DFT results

| crystal | symmetry | case | functional | remark | result |
|---|---|---|---|---|---|
| trigonal Mo4W3Nb2 | P-3m1 | (0001) in-plane biaxial strain of +1% | r²SCAN | without LO-TO splitting | highest optical phonon frequency at Γ 246 1/cm |
| monoclinic ordered In0.5Ga0.5S0.5Te0.5 | Pm | - | LDA | - | formation energy -0.42 eV per atom |